With PET-OMAD-S (machine-learned potential), we obtain for monoclinic InGa2AlSb4 (space group #6) a formation energy of -0.10 eV per atom.

Calculations on Ir2RuPtSi8 (space group Pmm2) with DFT-PBEsol (remark: doubtful: it includes the strain energy of another functional's geometry) yield a formation energy of -0.51 eV per atom.

Calculations on TiTaW6 (space group Pmmm) with AM05 (remark: doubtful: it includes the strain energy of another functional's geometry) yield a formation energy of -0.07 eV per atom.

With TPSS, we obtain for monoclinic In4AlP4Bi (space group #8) (remark: doubtful: it includes the strain energy of another functional's geometry) a formation energy of -0.16 eV per atom.

With RPBE, we obtain for tetragonal Sr2HfSnO6 (space group #123) (P4mm starting geometry) (remark: doubtful: it includes the strain energy of another functional's geometry) a formation energy of -2.53 eV per atom.

As measured, ZnS (zinc blende, F-43m) has a formation enthalpy of -203 kJ/mol, or -1.05 eV/atom (298 K). With DFT-r2SCAN, we obtain for ZnS (space group P63/mmc) a formation energy of -0.66 eV per atom.

Calculations on trigonal Ni3Ag2Cu3In4 (space group #156) with DFT-PBEsol yield a formation energy of 0.01 eV per atom.

Calculations on Ge2SeTe (space group R-3m) with SevenNet-l3i5 (machine-learned potential) yield a formation energy of -0.14 eV per atom.